Computed values

Within r2SCAN+rVV10, lone Cu adatom on a suspended 1T-PtSe2 sheet, one layer thick, with a single Pt vacancy (remark: not checked against measurements; may not be converged; a trap on the path costs more to leave; from below, a trap on the path costs more to leave; leaving the opening costs more) is found to have a bottom-to-top penetration barrier (Eb) from the as-landed adsorbed state of 1.16 eV.
a single Cs adatom on freestanding 1H-MoS2 monolayer with a vertical O_S + O_S substitutional pair was studied in HSE06+rVV10 on r2SCAN+rVV10 geometries (remark: not checked against measurements), where its activation energy for penetration of the sheet from the site where it lands equals 11.49 eV.
a lone Cr atom on unsupported monolayer 1H-MoS2 with one S vacancy on the upper face, under 4% in-plane biaxial tension was studied in HSE06+rVV10 on r2SCAN+rVV10 geometries (remark: not checked against measurements; the top is a crossing of two electronic states; assumes that the spin changes freely), where its permeation barrier through the sheet from the upper side, relative to the adsorption site where the atom lands equals 3.20 eV and its bottom-to-top penetration barrier (Eb) from the as-landed adsorbed state equals 2.51 eV.
Cs adatom on a free-standing 1T-ZrS2 monolayer with a nearest-neighbour S divacancy across the layer, one vacancy in the top and one in the bottom face was studied in rev-vdW-DF2 on r2SCAN+rVV10 geometries (remark: not checked against measurements; the empty opening is metastable), where its activation energy for penetration of the sheet from the site where it lands equals 2.68 eV.
Within r2SCAN+rVV10, one C atom on freestanding h-BN monolayer with a 6-atom vacancy cluster (one hexagon) (remark: r2SCAN+rVV10 missed the one such barrier measured; the atom falls into the opening, which then holds it; leaving the opening costs more) is found to have a barrier to cross the sheet from the site where it first adsorbs of 0.00 eV.
Within rev-vdW-DF2 on r2SCAN+rVV10 geometries, one strontium atom on an unsupported 1T-phase TiS2 monolayer with one sulfur vacancy on the upper side (remark: not checked against measurements) is found to have a permeation barrier through the sheet from the upper side, relative to the adsorption site where the atom lands of 2.90 eV and a bottom-to-top penetration barrier (Eb) from the as-landed adsorbed state of 3.01 eV.
Within rev-vdW-DF2 on r2SCAN+rVV10 geometries, one S atom on free-standing graphene with a trivacancy (remark: r2SCAN+rVV10 missed the one such barrier measured; bonds of the sheet break open; only between two bound sites, not for getting free; the top is a crossing of two spin states, not a saddle; leaving the opening costs more; partly strain, at r2SCAN+rVV10's lattice constant) is found to have a barrier to cross the sheet from the site where it first adsorbs of 0.63 eV.
Within HSE06+rVV10 on r2SCAN+rVV10 geometries, single Hf atom on free-standing monolayer 1H-WSe2 with a V_WSe6 vacancy complex (one W and its six Se neighbours missing) (remark: not checked against measurements; may not be converged; the empty opening is metastable; leaving the opening costs more; this method shows no barrier at that structure) is found to have an activation energy for penetration of the sheet from the site where it lands of -0.13 eV.